DFT results

With SevenNet-l3i5 (machine-learned potential), we obtain for ordered ZnGa0.5Al1.5O4 (space group Cm) (uniaxial strain ε = -2% along [001]) an atomic volume of 10 Å³/atom.
Calculations on intermetallic ErGa2 (space group P6/mmm) (-1% (10-10) biaxial strain) with PBEsol yield a calculated bandgap energy of 0.0 eV.
With LAK, we obtain for Hf4CN3 (space group I4/mmm) (P = 8 GPa) an average DOS within approximately ±0.2 eV of the Fermi level of 0.234 states/eV per atom.
Calculations on HgMgSeTe (space group R3m) with PBE0 yield a calculated E_g (direct) of 1.532 eV.
With optB88-vdW, we obtain for ZnAu2SiSe4 (space group I-4) a ΔE_f of -0.2 eV per atom.
Calculations on disilicon hexabromide (space group C2/m) ([100], [010] shear strain component = +3.38%) with CHGNet 0.3.0+D3(BJ) (machine-learned potential) (remark: without LO-TO splitting) yield an ω_max(Γ) of 428 cm-1.
Calculations on ordered Sn0.5Ge0.25Si0.25O2 (space group Cmm2) with SevenNet-0 (machine-learned potential) yield a bulk modulus K of 193 GPa.
With PBEsol, we obtain for NbSiC2 (space group P3m1) (uniaxially strained by +2.4% along [0001], zero transverse strain) an average DOS within approximately ±0.4 eV of the Fermi level of 0.232 states/eV per atom, a strain energy of 8.968 meV/atom and an applied uniaxial stress (σ > 0 for tension) of 9.973 GPa.